Calculated properties

Mg₃Ir₂Cu (space group C2/m), Ni on the Ir site (NiIr), 1 in 8; r²SCAN; average DOS within approximately ±0.4 eV of the Fermi level 0.268 states/eV per atom
NiCu₃ (space group C2/m), neutral He interstitial (Heᵢ), 32-atom cell; BLYP; average DOS within approximately ±0.4 eV of the Fermi level 0.430 states/eV per atom
Y6PAs5 (space group C2/m), neutral As vacancy (site 3 of 3), 36-atom cell; DFT-LDA; average DOS within approximately ±0.4 eV of the Fermi level 0.227 states/eV per atom
Ba₂AuCu (space group Pmc2₁), Pd on the Au site (PdAu), 1 in 8; r2SCAN+D3(BJ)-ATM+SOC; average DOS within approximately ±0.4 eV of the Fermi level 0.646 states/eV per atom
YCu₄Ga (space group Cmmm), In on the Ga site (InGa), 1 in 6; BLYP; average DOS within approximately ±0.4 eV of the Fermi level 0.474 states/eV per atom
Ba2YbReO6 (space group Fm-3m), Cl substituting for O, 1 in 24; r2SCAN+SOC (remark: doubtful: the run may have ended in a false, metastable or unconverged electronic or spin state); average DOS within approximately ±0.4 eV of the Fermi level 1.075 states/eV per atom
CrRhPtPd (space group P4mm), Ti on the Cr site (TiCr), 1 in 8; GGA-PBEsol; average DOS within approximately ±0.4 eV of the Fermi level 0.953 states/eV per atom; spin polarisation near the Fermi level 3.43 %; total magnetization of the cell 1.98 μ_B; largest local magnetic moment (spin contribution) 1.720 μ_B
RhPdNi₂Ge₂ (space group P4mm); r2SCAN+rVV10; average DOS within approximately ±0.4 eV of the Fermi level 0.417 states/eV per atom